DFT results

[scalar-relativistic ωB97M-V] free pair of neutral cobalt and rhenium atoms, lowest-energy electronic solution found, vs. two non-interacting atoms (remark: not checked against measurements): interaction energy (0.7 Å apart) = 710.5 eV, interaction energy (0.8 Å apart) = 395.1 eV, interaction energy (0.9 Å apart) = 227.3 eV
[scalar-relativistic MP2] free pair of neutral boron and copper atoms, lowest-energy electronic solution found, vs. two non-interacting atoms (remark: not checked against measurements): interaction energy (0.1 Å apart) = 10241.9 eV, interaction energy (0.125 Å apart) = 7126.0 eV, interaction energy (0.15 Å apart) = 5176.2 eV, interaction energy (0.2 Å apart) = 2945.4 eV, interaction energy (0.25 Å apart) = 1806.9 eV, interaction energy (0.3 Å apart) = 1182.8 eV